Relaxed structures from a DFT study of Ti substituting for Ni at the Σ5 (210)[001] symmetric tilt grain boundary in fluorite NiSi2

They can include metastable forms and reference structures, such as a clean host or a free molecule. Learned potentials proposed many of the starting structures, and made any amorphous part.

A periodic cell (Ni83Si168Ti), relaxed in r2SCAN with the first 42 atoms held:
252
Lattice="10.7722 0 0 5.3861 12.0437 0 0 0 25.7388" pbc="T T T"
Si 12.147 4.046 0.102
Si 4.014 4.057 0.12
Ni 2.696 5.966 0.09
Si 9.455 10.068 0.102
Si 12.093 10.079 0.12
Ni 10.775 11.988 0.09
Si 9.263 4.115 0.163
Si 6.57 10.136 0.163
Si 6.797 3.93 0.279
Si 14.876 9.952 0.279
Ni 10.621 0.058 0.409
Ni 7.928 6.08 0.409
Si 1.195 1.73 1.262
Si 4.316 1.717 1.298
Si 9.155 1.817 1.287
Si 12.395 7.739 1.298
Si 6.462 7.84 1.287
Si 9.274 7.751 1.262
Ni 6.696 1.787 1.36
Ni 4.003 7.809 1.36
Ni 10.716 3.628 1.915
Ni 8.023 9.65 1.915
Ni 5.268 3.761 1.99
Ni 13.347 9.783 1.99
Si 3.988 5.501 23.761
Si 6.817 5.533 23.784
Si 9.336 5.643 23.813
Si 12.13 5.596 23.805
Si 12.068 11.523 23.761
Si 9.437 11.618 23.805
Si 14.896 11.555 23.784
Si 6.643 11.665 23.813
Ni 5.478 3.757 24.126
Ni 10.667 3.772 24.136
Ni 7.974 9.794 24.136
Ni 13.557 9.779 24.126
Si 9.615 1.795 24.716
Si 6.922 7.817 24.716
Si 6.573 1.77 24.83
Si 3.88 7.792 24.83
Si 2.765 2.062 25.245
Si 10.844 8.084 25.245
Si 12.137 5.445 2.301
Si 3.982 5.64 2.288
Si 9.442 11.467 2.305
Si 12.06 11.662 2.292
Si 6.718 5.473 2.423
Si 9.369 5.471 2.359
Si 6.677 11.493 2.358
Si 14.797 11.496 2.422
Ni 2.697 1.209 3.014
Ni 10.776 7.23 3.015
Ni 8.147 1.217 3.219
Ni 5.456 7.24 3.216
Si 6.711 2.992 3.597
Si 12.108 3.007 3.646
Si 9.416 9.031 3.646
Si 14.792 9.014 3.595
Si 4.005 3.029 3.689
Si 9.447 3.016 3.733
Si 6.755 9.04 3.733
Si 12.081 9.054 3.688
Ni 2.65 4.868 4.139
Ni 10.727 10.891 4.146
Ni 8.097 4.838 4.199
Ni 5.404 10.861 4.197
Si 1.378 0.586 4.834
Si 4.014 0.608 4.835
Si 9.456 6.608 4.835
Si 12.096 6.627 4.832
Si 6.721 0.582 4.872
Si 9.455 0.576 4.901
Si 4.027 6.604 4.865
Si 6.766 6.601 4.896
Ni 5.371 2.384 5.486
Ni 10.824 2.376 5.496
Ni 8.136 8.404 5.495
Ni 13.448 8.405 5.48
Si 4.017 4.218 5.98
Si 6.738 4.185 5.997
Si 9.445 4.196 6.009
Si 12.134 4.222 5.989
Si 6.751 10.22 6.007
Si 9.446 10.246 6.001
Si 12.098 10.239 5.982
Si 14.811 10.207 5.99
Ni 10.782 5.987 6.641
Ni 8.086 12.014 6.647
Ni 5.38 5.967 6.655
Ni 13.456 11.985 6.665
Si 6.743 7.755 7.238
Si 9.435 1.732 7.252
Si 1.358 1.754 7.269
Si 4.048 1.768 7.284
Si 6.728 1.752 7.278
Si 4.033 7.771 7.268
Si 9.451 7.777 7.261
Si 12.126 7.787 7.28
Ni 2.687 3.598 7.755
Ni 8.105 3.565 7.764
Ni 5.401 9.587 7.753
Ni 10.783 9.62 7.768
Si 6.732 5.323 8.445
Si 9.446 5.351 8.438
Si 12.113 5.372 8.441
Si 6.74 11.378 8.431
Si 9.426 11.391 8.438
Si 4.051 5.35 8.463
Si 14.803 11.35 8.457
Si 12.142 11.374 8.49
Ni 10.763 1.103 9.043
Ni 8.086 7.112 9.02
Ni 5.39 1.117 9.078
Ni 13.466 7.14 9.067
Si 6.753 8.926 9.535
Si 6.768 2.93 9.644
Si 9.441 2.935 9.571
Si 1.327 2.967 9.552
Si 4.018 2.963 9.606
Si 4.052 8.971 9.621
Si 9.415 8.97 9.555
Si 12.124 9.004 9.626
Ni 5.398 4.709 10.2
Ni 8.078 10.749 10.233
Ni 10.776 4.748 10.257
Ni 13.494 10.762 10.257
Si 6.708 0.44 10.936
Si 1.276 0.481 10.894
Si 4.071 0.502 10.88
Si 4.033 6.443 10.908
Si 6.785 6.417 10.909
Si 9.36 6.525 10.89
Si 12.164 6.537 10.889
Si 9.518 0.385 10.963
Ni 2.601 2.261 11.244
Ni 5.447 8.275 11.245
Ni 10.706 8.297 11.248
Ni 8.175 2.249 11.287
Si 6.521 10.225 11.823
Si 9.238 4.23 11.919
Si 12.277 4.242 11.971
Si 9.576 10.249 11.95
Si 5.139 3.937 12.263
Si 13.373 9.985 12.347
Ni 5.348 0.028 12.944
Ni 2.721 6.058 12.929
Ni 8.122 6.096 12.91
Si 4.043 1.936 12.987
Si 9.619 1.889 13.026
Si 6.639 1.97 12.96
Si 3.997 8.01 12.96
Si 6.801 7.976 13.036
Si 12.176 7.979 12.977
Si 1.284 2.088 13.138
Si 9.402 8.101 13.147
Ni 5.57 11.947 13.214
Si 6.807 4.339 13.836
Si 7.017 10.221 14.139
Si 14.927 10.352 14.109
Si 9.982 4.19 14.178
Si 3.784 4.292 14.184
Ni 9.462 10.225 14.215
Si 11.855 10.34 14.156
Ni 12.2 4.247 14.297
Ni 8.119 2.308 14.733
Ni 5.364 8.491 14.799
Ni 2.8 2.245 14.851
Ni 10.976 8.299 14.867
Si 4.086 0.362 15.15
Si 9.491 0.548 15.218
Si 6.689 0.58 15.166
Si 12.165 6.344 15.202
Si 3.991 6.619 15.169
Si 9.563 6.659 15.249
Si 1.37 0.525 15.271
Si 6.648 6.706 15.253
Ti 8.135 4.822 15.818
Ni 5.329 4.829 15.857
Ni 13.448 10.863 15.886
Ni 8.016 10.812 16.075
Si 12.086 3.128 16.405
Si 6.663 2.923 16.501
Si 9.47 9.063 16.465
Si 14.786 9.064 16.541
Si 9.531 2.949 16.566
Si 4.059 2.991 16.555
Si 6.7 9.034 16.603
Si 12.169 9.05 16.592
Ni 5.385 1.119 17.016
Ni 13.483 7.181 17.027
Ni 10.794 1.157 17.05
Ni 8.086 7.268 17.087
Si 12.057 5.413 17.635
Si 4.051 5.418 17.701
Si 9.561 5.459 17.738
Si 12.133 11.445 17.714
Si 14.779 11.466 17.707
Si 6.657 5.467 17.755
Si 9.42 11.441 17.753
Si 6.722 11.455 17.768
Ni 2.674 3.646 18.332
Ni 8.056 3.63 18.355
Ni 5.325 9.668 18.375
Ni 10.793 9.669 18.372
Si 4.034 1.804 18.848
Si 1.349 1.824 18.869
Si 6.715 1.806 18.851
Si 9.418 1.815 18.867
Si 4.006 7.82 18.874
Si 6.721 7.849 18.885
Si 12.142 7.83 18.876
Si 9.428 7.86 18.883
Ni 2.696 0.045 19.548
Ni 8.065 0.034 19.512
Ni 5.36 6.057 19.526
Ni 10.801 6.08 19.553
Si 4.005 4.257 20.146
Si 6.725 4.264 20.118
Si 9.42 4.289 20.106
Si 6.718 10.304 20.126
Si 14.786 10.292 20.146
Si 12.124 4.267 20.151
Si 9.427 10.286 20.154
Si 12.111 10.276 20.167
Ni 5.369 2.429 20.62
Ni 10.751 2.443 20.633
Ni 8.055 8.475 20.643
Ni 13.463 8.445 20.655
Si 1.351 0.698 21.336
Si 6.726 0.65 21.304
Si 9.402 0.663 21.302
Si 4.032 6.664 21.321
Si 6.712 6.682 21.305
Si 9.428 6.718 21.33
Si 4.012 0.675 21.365
Si 12.101 6.697 21.374
Ni 8.074 4.92 21.899
Ni 5.381 10.95 21.906
Ni 10.761 10.927 21.949
Ni 2.682 4.898 21.954
Si 6.739 3.058 22.417
Si 9.398 3.095 22.407
Si 6.703 9.119 22.416
Si 14.828 9.081 22.432
Si 4.048 3.05 22.504
Si 12.079 3.085 22.507
Si 9.388 9.11 22.513
Si 12.122 9.075 22.514
Ni 2.659 1.31 23.134
Ni 8.066 1.27 23.11
Ni 5.378 7.289 23.114
Ni 10.735 7.33 23.131

A slab (Ni83Si168Ti), relaxed in r2SCAN with the first 42 atoms held:
252
Lattice="10.7722 0 0 5.3861 12.0437 0 0 0 38.74" pbc="T T F"
Si 4.012 5.509 17.195
Si 6.872 5.541 17.186
Si 9.374 5.605 17.165
Si 12.158 5.59 17.237
Si 12.091 11.531 17.195
Si 6.681 11.626 17.165
Si 9.465 11.612 17.237
Si 14.951 11.562 17.186
Ni 5.518 3.776 17.561
Ni 10.69 3.77 17.592
Ni 7.997 9.792 17.592
Ni 13.597 9.798 17.561
Si 9.658 1.778 18.172
Si 6.965 7.8 18.172
Si 6.601 1.78 18.279
Si 3.908 7.803 18.279
Si 2.777 2.06 18.673
Si 10.856 8.082 18.673
Si 12.164 4.05 19.293
Si 4.039 4.059 19.288
Ni 2.717 5.968 19.281
Si 9.471 10.072 19.293
Si 12.118 10.081 19.288
Ni 10.796 11.989 19.281
Si 9.286 4.133 19.361
Si 6.593 10.155 19.361
Si 6.804 3.947 19.474
Si 14.883 9.969 19.474
Ni 10.624 0.05 19.753
Ni 7.931 6.073 19.753
Si 1.223 1.742 20.458
Si 4.324 1.721 20.476
Ni 6.716 1.801 20.549
Si 9.167 1.834 20.487
Si 12.403 7.743 20.476
Ni 4.023 7.823 20.549
Si 9.302 7.764 20.458
Si 6.474 7.856 20.487
Ni 10.736 3.636 21.116
Ni 8.043 9.658 21.116
Ni 5.267 3.76 21.173
Ni 13.346 9.782 21.173
Si 1.411 1.638 6.54
Si 6.697 7.757 6.478
Si 9.879 1.993 6.668
Si 9.05 8.185 6.799
Ni 8.062 6.058 7.135
Ni 5.488 11.883 7.112
Ti 12.152 4.094 7.293
Si 6.686 4.201 7.534
Si 9.487 4.281 7.476
Si 7.054 10.084 7.461
Si 4.201 4.141 7.566
Si 14.658 10.216 7.564
Ni 9.528 10.226 7.718
Si 12.121 10.258 7.656
Ni 8.114 2.393 8.146
Ni 2.856 2.289 8.23
Ni 10.902 8.334 8.215
Ni 5.268 8.376 8.157
Si 4.141 0.393 8.601
Si 6.72 0.561 8.613
Si 3.968 6.473 8.567
Si 12.187 6.515 8.592
Si 9.431 0.528 8.744
Si 1.413 0.558 8.808
Si 6.665 6.606 8.78
Si 9.511 6.591 8.779
Ni 10.82 4.757 9.399
Ni 5.416 4.812 9.493
Ni 8.028 10.807 9.511
Ni 13.451 10.873 9.525
Si 1.404 2.977 9.872
Si 6.769 2.991 9.902
Si 9.441 2.999 9.916
Si 6.693 8.989 9.89
Si 14.792 9.046 9.915
Si 9.463 9.057 9.87
Si 4.103 2.989 9.953
Si 12.161 9.015 9.952
Ni 5.424 1.174 10.519
Ni 13.5 7.192 10.506
Ni 10.782 1.207 10.567
Ni 8.107 7.223 10.551
Si 9.46 5.41 11.125
Si 12.149 5.426 11.126
Si 9.454 11.452 11.148
Si 4.046 5.426 11.164
Si 6.764 5.436 11.178
Si 6.725 11.447 11.19
Si 12.119 11.462 11.201
Si 14.83 11.462 11.191
Ni 8.095 3.619 11.75
Ni 2.711 3.621 11.774
Ni 5.389 9.631 11.753
Ni 10.798 9.642 11.783
Si 1.363 1.834 12.329
Si 4.07 1.807 12.298
Si 6.751 1.809 12.302
Si 9.44 1.825 12.33
Si 4.048 7.821 12.296
Si 6.75 7.843 12.316
Si 12.151 7.825 12.296
Si 9.436 7.857 12.321
Ni 10.799 6.057 12.934
Ni 2.723 0.043 12.961
Ni 8.093 0.039 12.985
Ni 5.392 6.053 12.964
Si 6.739 4.253 13.521
Si 9.455 4.265 13.513
Si 6.761 10.281 13.52
Si 14.814 10.269 13.528
Si 4.051 4.248 13.573
Si 12.136 4.257 13.566
Si 9.443 10.275 13.569
Si 12.133 10.27 13.583
Ni 5.409 2.425 14.076
Ni 10.78 2.452 14.1
Ni 13.486 8.442 14.079
Ni 8.081 8.471 14.101
Si 9.43 0.667 14.75
Si 6.731 6.683 14.739
Si 9.46 6.71 14.738
Si 6.755 0.65 14.76
Si 1.38 0.689 14.752
Si 4.041 0.674 14.781
Si 4.063 6.668 14.751
Si 12.115 6.691 14.768
Ni 8.1 4.906 15.27
Ni 5.404 10.925 15.274
Ni 2.703 4.899 15.367
Ni 10.78 10.92 15.372
Si 4.079 3.056 15.94
Si 6.774 3.058 15.856
Si 9.423 3.099 15.858
Si 4.078 9.076 15.857
Si 6.728 9.118 15.859
Si 12.158 9.075 15.942
Si 12.107 3.09 15.955
Si 9.411 9.108 15.955
Ni 10.768 7.325 16.55
Ni 2.688 1.306 16.556
Ni 8.096 1.275 16.568
Ni 5.403 7.293 16.562
Si 12.157 5.448 21.507
Si 4.002 5.647 21.486
Si 9.464 11.471 21.507
Si 12.081 11.669 21.487
Si 9.384 5.471 21.585
Si 6.691 11.494 21.585
Si 6.712 5.463 21.666
Si 14.791 11.486 21.666
Ni 2.716 1.215 22.196
Ni 10.795 7.237 22.195
Ni 8.157 1.229 22.425
Ni 5.464 7.25 22.424
Si 1.356 3.011 22.842
Si 6.722 3.005 22.783
Si 9.435 9.033 22.842
Si 14.801 9.027 22.782
Si 4.016 3.032 22.877
Si 9.463 3.026 22.933
Si 6.77 9.048 22.933
Si 12.095 9.054 22.876
Ni 8.105 4.832 23.442
Ni 2.672 4.867 23.364
Ni 5.412 10.853 23.442
Ni 10.752 10.889 23.364
Si 1.389 0.596 24.016
Si 4.038 0.62 24.006
Si 9.468 6.618 24.016
Si 12.117 6.641 24.006
Si 6.737 0.591 24.079
Si 9.473 0.591 24.109
Si 4.043 6.613 24.078
Si 6.78 6.613 24.109
Ni 5.387 2.394 24.643
Ni 13.466 8.416 24.643
Ni 10.85 2.389 24.69
Ni 8.158 8.41 24.69
Si 4.049 4.213 25.195
Si 6.739 4.181 25.232
Si 9.461 4.191 25.241
Si 12.161 4.219 25.221
Si 6.768 10.213 25.241
Si 9.468 10.241 25.221
Si 12.128 10.235 25.195
Si 14.819 10.203 25.232
Ni 10.803 6.004 25.79
Ni 8.11 12.026 25.789
Ni 5.393 5.978 25.868
Ni 13.472 12 25.869
Si 4.072 1.769 26.445
Si 12.151 7.791 26.445
Si 1.395 1.757 26.468
Si 6.737 1.776 26.458
Si 9.444 1.756 26.452
Si 4.044 7.798 26.457
Si 6.751 7.778 26.452
Si 9.474 7.779 26.468
Ni 2.746 3.576 27.003
Ni 8.096 3.551 27.009
Ni 5.403 9.572 27.008
Ni 10.825 9.599 27.003
Si 9.424 5.381 27.587
Si 12.163 5.386 27.581
Si 6.731 11.403 27.587
Si 9.47 11.408 27.581
Si 6.749 5.34 27.677
Si 4.069 5.362 27.678
Si 12.148 11.384 27.678
Si 14.828 11.361 27.677
Ni 10.785 1.12 28.19
Ni 5.409 1.159 28.22
Ni 8.092 7.142 28.191
Ni 13.489 7.18 28.22
Si 1.337 2.935 28.802
Si 9.416 8.958 28.802
Si 4.052 2.944 28.889
Si 9.451 2.912 28.853
Si 6.758 8.934 28.852
Si 12.13 8.965 28.888
Si 6.771 2.967 28.961
Si 4.078 8.988 28.959
Ni 10.788 4.751 29.22
Ni 8.094 10.773 29.221
Ni 5.403 4.742 29.411
Ni 13.481 10.764 29.411
Si 3.986 0.489 29.996
Si 6.825 0.529 30.021
Si 12.063 6.512 29.994
Si 4.134 6.551 30.021
Si 9.499 0.49 30.104
Si 6.806 6.512 30.105
Si 1.238 0.382 30.211
Si 9.318 6.404 30.212
Ni 2.582 2.253 30.549
Ni 10.66 8.275 30.548
Ni 8.194 2.322 30.626
Ni 5.5 8.345 30.626
Si 9.597 4.099 31.179
Si 12.043 4.115 31.161
Si 6.903 10.122 31.178
Si 9.349 10.135 31.161
Si 4.047 4.041 31.253
Si 12.129 10.059 31.254
Ni 2.7 5.904 31.624
Ni 10.78 11.923 31.626
Si 6.531 1.867 32.077
Si 3.831 7.899 32.07
Si 4.158 1.776 32.235
Si 12.231 7.793 32.237

A slab (Ni83Si168Ti), relaxed in r2SCAN with the first 42 atoms held:
252
Lattice="10.7722 0 0 5.3861 12.0437 0 0 0 38.74" pbc="T T F"
Si 4.012 5.509 17.195
Si 6.872 5.541 17.186
Si 9.374 5.605 17.165
Si 12.158 5.59 17.237
Si 12.091 11.531 17.195
Si 6.681 11.626 17.165
Si 9.465 11.612 17.237
Si 14.951 11.562 17.186
Ni 5.518 3.776 17.561
Ni 10.69 3.77 17.592
Ni 7.997 9.792 17.592
Ni 13.597 9.798 17.561
Si 9.658 1.778 18.172
Si 6.965 7.8 18.172
Si 6.601 1.78 18.279
Si 3.908 7.803 18.279
Si 2.777 2.06 18.673
Si 10.856 8.082 18.673
Si 12.164 4.05 19.293
Si 4.039 4.059 19.288
Ni 2.717 5.968 19.281
Si 9.471 10.072 19.293
Si 12.118 10.081 19.288
Ni 10.796 11.989 19.281
Si 9.286 4.133 19.361
Si 6.593 10.155 19.361
Si 6.804 3.947 19.474
Si 14.883 9.969 19.474
Ni 10.624 0.05 19.753
Ni 7.931 6.073 19.753
Si 1.223 1.742 20.458
Si 4.324 1.721 20.476
Ni 6.716 1.801 20.549
Si 9.167 1.834 20.487
Si 12.403 7.743 20.476
Ni 4.023 7.823 20.549
Si 9.302 7.764 20.458
Si 6.474 7.856 20.487
Ni 10.736 3.636 21.116
Ni 8.043 9.658 21.116
Ni 5.267 3.76 21.173
Ni 13.346 9.782 21.173
Si 6.746 7.757 6.434
Si 1.308 1.725 6.606
Si 9.691 1.852 6.554
Si 9.104 8.141 6.74
Ni 8.106 6.017 7.088
Ni 5.463 11.885 7.115
Si 4.423 3.846 7.441
Si 7.073 10.155 7.431
Si 9.45 4.122 7.491
Si 14.641 10.216 7.545
Si 6.786 4.168 7.566
Si 12.154 10.248 7.627
Ni 9.441 10.222 7.662
Ni 2.906 2.22 8.134
Ni 5.386 8.496 8.119
Ni 8.061 2.306 8.194
Ni 10.853 8.422 8.195
Si 4.159 0.376 8.551
Si 6.7 0.491 8.613
Si 4.143 6.703 8.574
Si 12.045 6.671 8.604
Si 9.421 0.503 8.739
Si 6.716 6.613 8.743
Si 1.407 0.528 8.784
Si 9.498 6.607 8.756
Ti 2.729 4.81 9.05
Ni 10.746 4.784 9.395
Ni 5.45 4.796 9.458
Ni 8.062 10.834 9.521
Ni 13.463 10.829 9.53
Si 1.301 2.895 9.746
Si 4.163 2.888 9.916
Si 6.761 2.961 9.928
Si 9.424 2.992 9.905
Si 4.053 9.032 9.901
Si 6.733 9.034 9.905
Si 9.449 9.074 9.887
Si 12.147 9.011 9.957
Ni 5.427 1.13 10.536
Ni 8.095 7.23 10.543
Ni 13.505 7.209 10.545
Ni 10.768 1.197 10.56
Si 9.435 5.414 11.128
Si 6.773 5.432 11.166
Si 4.118 5.459 11.2
Si 12.095 5.458 11.162
Si 9.457 11.439 11.176
Si 12.134 11.439 11.207
Si 6.729 11.456 11.183
Si 14.824 11.454 11.195
Ni 2.725 3.644 11.714
Ni 8.092 3.609 11.752
Ni 5.397 9.642 11.754
Ni 10.8 9.633 11.8
Si 4.057 1.811 12.289
Si 6.751 1.797 12.308
Si 9.443 1.822 12.33
Si 1.367 1.855 12.3
Si 4.059 7.841 12.314
Si 12.152 7.828 12.315
Si 6.758 7.859 12.316
Si 9.43 7.857 12.319
Ni 10.781 6.061 12.945
Ni 8.092 0.04 12.991
Ni 2.712 0.054 12.963
Ni 5.419 6.067 12.969
Si 6.743 4.251 13.524
Si 9.45 4.259 13.516
Si 12.143 4.253 13.539
Si 6.762 10.29 13.524
Si 14.816 10.273 13.532
Si 4.053 4.253 13.552
Si 9.442 10.286 13.574
Si 12.135 10.269 13.594
Ni 5.398 2.429 14.067
Ni 10.789 2.454 14.093
Ni 13.49 8.446 14.092
Ni 8.085 8.478 14.101
Si 9.435 0.671 14.749
Si 6.745 6.69 14.746
Si 9.452 6.713 14.747
Si 1.378 0.694 14.754
Si 4.036 0.679 14.783
Si 6.751 0.654 14.758
Si 4.066 6.669 14.751
Si 12.117 6.693 14.77
Ni 2.704 4.895 15.35
Ni 8.098 4.903 15.274
Ni 5.404 10.928 15.276
Ni 10.779 10.927 15.373
Si 4.076 3.055 15.941
Si 6.768 3.058 15.854
Si 9.428 3.099 15.854
Si 4.082 9.078 15.863
Si 6.728 9.122 15.861
Si 12.157 9.078 15.946
Si 12.109 3.089 15.954
Si 9.414 9.111 15.958
Ni 2.687 1.305 16.56
Ni 8.095 1.278 16.563
Ni 5.406 7.292 16.56
Ni 10.768 7.326 16.55
Si 12.157 5.449 21.507
Si 4.002 5.647 21.488
Si 9.463 11.471 21.508
Si 12.081 11.67 21.487
Si 9.384 5.471 21.585
Si 6.69 11.494 21.586
Si 6.712 5.463 21.666
Si 14.791 11.486 21.665
Ni 2.716 1.215 22.197
Ni 10.795 7.237 22.195
Ni 8.157 1.229 22.425
Ni 5.464 7.251 22.424
Si 1.355 3.011 22.842
Si 6.721 3.005 22.783
Si 9.435 9.033 22.842
Si 14.801 9.027 22.783
Si 4.016 3.033 22.877
Si 9.463 3.027 22.933
Si 6.77 9.049 22.933
Si 12.095 9.055 22.877
Ni 8.104 4.832 23.442
Ni 2.672 4.867 23.364
Ni 5.411 10.854 23.442
Ni 10.752 10.889 23.364
Si 1.388 0.596 24.016
Si 4.038 0.62 24.007
Si 9.468 6.618 24.016
Si 12.117 6.642 24.006
Si 6.736 0.591 24.079
Si 9.473 0.592 24.11
Si 4.043 6.613 24.078
Si 6.78 6.614 24.109
Ni 5.387 2.395 24.643
Ni 13.466 8.417 24.643
Ni 10.85 2.389 24.69
Ni 8.157 8.411 24.69
Si 4.048 4.213 25.195
Si 6.739 4.181 25.232
Si 9.46 4.192 25.241
Si 12.16 4.22 25.221
Si 6.767 10.214 25.241
Si 9.467 10.241 25.221
Si 12.127 10.235 25.195
Si 14.818 10.203 25.232
Ni 10.803 6.005 25.789
Ni 8.11 12.026 25.79
Ni 5.392 5.979 25.869
Ni 13.471 12.001 25.869
Si 4.072 1.769 26.446
Si 12.151 7.792 26.445
Si 1.394 1.758 26.468
Si 6.737 1.777 26.458
Si 9.443 1.757 26.452
Si 4.043 7.799 26.458
Si 6.75 7.779 26.452
Si 9.473 7.78 26.468
Ni 2.746 3.577 27.003
Ni 8.096 3.551 27.009
Ni 5.402 9.573 27.009
Ni 10.825 9.599 27.003
Si 9.423 5.382 27.587
Si 12.162 5.387 27.581
Si 6.73 11.403 27.587
Si 9.469 11.409 27.581
Si 6.748 5.34 27.677
Si 4.068 5.363 27.678
Si 12.147 11.385 27.678
Si 14.827 11.362 27.678
Ni 10.784 1.121 28.191
Ni 5.408 1.16 28.22
Ni 8.091 7.143 28.191
Ni 13.488 7.181 28.22
Si 1.337 2.937 28.802
Si 9.416 8.959 28.802
Si 4.051 2.944 28.889
Si 9.451 2.913 28.853
Si 6.758 8.935 28.853
Si 12.13 8.966 28.889
Si 6.77 2.968 28.96
Si 4.077 8.989 28.96
Ni 10.787 4.752 29.221
Ni 8.094 10.774 29.221
Ni 5.402 4.743 29.411
Ni 13.481 10.765 29.411
Si 3.984 0.49 29.996
Si 6.825 0.53 30.021
Si 12.064 6.512 29.996
Si 4.132 6.552 30.021
Si 9.498 0.491 30.105
Si 6.805 6.513 30.105
Si 1.238 0.383 30.211
Si 9.317 6.405 30.211
Ni 2.581 2.254 30.549
Ni 10.66 8.275 30.549
Ni 8.193 2.324 30.626
Ni 5.5 8.345 30.627
Si 9.596 4.1 31.179
Si 12.042 4.115 31.161
Si 6.903 10.122 31.179
Si 9.349 10.136 31.161
Si 4.047 4.041 31.254
Si 12.126 10.062 31.254
Ni 2.7 5.904 31.626
Ni 10.779 11.925 31.626
Si 6.528 1.871 32.075
Si 3.835 7.894 32.075
Si 4.156 1.775 32.236
Si 12.234 7.797 32.236
